Simulation summary

Task: estimate the HSE06 result for Rb2Pt (space group Fm-3m).
Answer: formation energy 0.0 eV/atom

Task: estimate the MACE-MPA-0+D3(BJ) (machine-learned potential) result for Mo3S3Se2Te (space group Cm) (biaxially strained by +1.5% in the (001) plane).
Answer: softest optical mode frequency at q = 0 (negative if unstable) 90.86 cm⁻¹